MoZr2Se6 (C2/m) / rVV10 (remark: not the ground state) / volume per atom 24 A^3/atom
rhombohedral GeSi9 (#160) / PET-OMAD-S (machine-learned potential) / volume per atom 20 A^3/atom
HfTiSe6, atomically thin sheet, in the HfTiS6 lattice / PBEsol / density of electronic states g(E) within roughly 0.2 eV on either side of the Fermi level 0.294 states/eV per atom
trigonal Ge3Si (#156), -1.5% strain applied along the [0001] axis / Tersoff (force field) / lowest optical phonon frequency at Γ (imaginary shown as negative) 116.8 cm-1
monoclinic TiVO4 (#14), (001) biaxial strain, ε_∥ = +1.5%, ε_⊥ = 0 / LDA / largest local magnetic moment (spin contribution) 0.828 Bohr magnetons / E_strained − E_unstrained 6.883 meV atom⁻¹ / half-trace of the in-plane stress tensor (compression negative) 7.855 GPa
rhombohedral Hg2SeTe (#160) / PBEsol / volume per atom 32 A^3/atom
rhombohedral WCo3GeSi3 (#146) / PBE / ΔE_f -0.3 eV per atom
Ir2ZnB2 (I4/mmm), -2.4% biaxial strain in the (001) plane / PBE / E_strained − E_unstrained 13.18 meV atom⁻¹ / half-trace of the in-plane stress tensor (compression negative) -7.289 GPa
Ba2TiPbO6 (Amm2), +3% biaxial strain in the (001) plane / PBE / calculated E_g (direct) 0.758 eV
Ga2AlAs3 (P3m1), +2.4% biaxial strain in the (0001) plane / GW (G0W0@PBE) / calculated electronic band gap 0.7 eV
Cs4WTeO6 (P3), +6.75% shear strain between [1-100] and [11-20] / PBE / calculated E_g (direct) 2.248 eV
tetragonal InAuSb2 (#115) / HSE03 / calculated electronic band gap 0.0 eV